crystal & space group & method & remark & result \\
\hline
magnesium zirconium trioxide & No. 167 & hybrid DFT (HSE06) & - & volume 12.0 Å³ per atom \\
InGeTe3 & No. 162 & r2SCAN+rVV10 & - & lattice constant a 7.150 Å; lattice constant c 7.224 Å; density 5.921 g/cm³; mean distance to the nearest neighbour 2.632 Å; shortest distance from Te to its first shell of neighbours 2.578 Å; longest distance from Te to its first shell of neighbours 2.578 Å \\
C5H6N2O5 & P-1 & HSE12s & doubtful & mean electron mass 6.02 electron masses \\
AgMnZnAsTe4 & No. 82 & hybrid DFT (HSE06) & - & largest spin moment on one atom 4.461 μB \\